Relaxed structures from a DFT study of the reaction H2O2* → OOH* + H* on Mo(110) precovered with 10.7 O per nm²

They can include metastable forms and reference structures, such as a clean host or a free molecule. Learned potentials proposed many of the starting structures, and made any amorphous part.

A slab (Mo64O12), relaxed in rev-vdW-DF2 with the first 32 atoms held:
76
Lattice="10.9074 0 0 -3.6358 10.2836 0 0 0 22.5" pbc="T T F"
Mo 0 0 6
Mo 2.727 0 6
Mo 5.454 0 6
Mo 8.181 0 6
Mo -0.909 2.571 6
Mo 1.818 2.571 6
Mo 4.545 2.571 6
Mo 7.272 2.571 6
Mo -1.818 5.142 6
Mo 0.909 5.142 6
Mo 3.636 5.142 6
Mo 6.363 5.142 6
Mo -2.727 7.713 6
Mo 0 7.713 6
Mo 2.727 7.713 6
Mo 5.454 7.713 6
Mo 0.909 1.285 8.226
Mo 3.636 1.285 8.226
Mo 6.363 1.285 8.226
Mo 9.089 1.285 8.226
Mo 0 3.856 8.226
Mo 2.727 3.856 8.226
Mo 5.454 3.856 8.226
Mo 8.181 3.856 8.226
Mo -0.909 6.427 8.226
Mo 1.818 6.427 8.226
Mo 4.545 6.427 8.226
Mo 7.272 6.427 8.226
Mo -1.818 8.998 8.226
Mo 0.909 8.998 8.226
Mo 3.636 8.998 8.226
Mo 6.363 8.998 8.226
Mo -0.86 2.531 10.45
Mo 1.868 2.531 10.435
Mo 4.559 2.561 10.427
Mo -0.927 10.271 10.444
Mo 5.446 0.007 10.486
Mo 8.182 0 10.483
Mo 7.28 2.56 10.473
Mo -1.754 5.114 10.485
Mo 0.973 5.103 10.5
Mo 3.685 5.135 10.468
Mo 6.415 5.15 10.462
Mo -2.712 7.702 10.478
Mo 0.025 7.704 10.495
Mo 2.742 7.71 10.484
Mo 5.456 7.718 10.474
Mo 7.254 10.271 10.458
Mo 0.297 3.728 12.639
Mo 8.444 3.841 12.64
Mo 0.761 1.086 12.717
Mo 3.425 1.198 12.651
Mo 6.2 1.304 12.681
Mo 8.989 1.277 12.676
Mo 3.122 3.904 12.668
Mo 5.779 3.969 12.694
Mo -0.766 6.321 12.747
Mo 1.955 6.347 12.746
Mo 4.686 6.434 12.737
Mo 7.42 6.393 12.734
Mo -1.848 8.877 12.664
Mo 0.832 8.932 12.687
Mo 6.344 8.889 12.721
Mo 3.561 8.954 12.738
O 4.771 2.428 13.646
O 1.887 2.513 13.636
O 7.515 0.426 13.821
O 10.286 0.304 13.899
O 0.552 5.307 13.878
O 8.742 5.355 13.903
O 3.303 5.463 13.936
O 6.027 5.483 13.947
O -0.517 8 13.887
O 2.146 8.039 13.905
O 7.71 8.035 13.93
O 4.913 8.061 13.941
